Calculated properties

Cd3RuSe16Zn12 (I-42m, #121)
functional: DFT (r2SCAN)
remark: the magnetic order is undecided
maximum local moment m_max: 1.28 Bohr magnetons
magnetisation μ_0M: 0.03 T
E(lowest non-FM order) − E(FM): -1 meV per magnetic atom

NbO4Ru (C2/m, #12)
functional: DFT (r2SCAN)
remark: the magnetic order is undecided
maximum local moment m_max: 0.64 Bohr magnetons
magnetisation μ_0M: 0.17 T
magnitude of the spin polarization at the Fermi level: 96 %
E(lowest non-FM order) − E(FM): -1 meV per magnetic atom